Computed values

[DFT (r2SCAN)] monoclinic C₂FLuNa₂O₆ [C2/c]: C–O nearest-neighbor distance = 1.26 Å, Lu–O nearest-neighbor distance = 2.20 Å, Lu–F nearest-neighbor distance = 2.21 Å, Na–O nearest-neighbor distance = 2.24 Å
[DFT (r2SCAN)] orthorhombic CaMgPtSn [Cmc2₁]: density of states at the Fermi level = 0.36 per eV per atom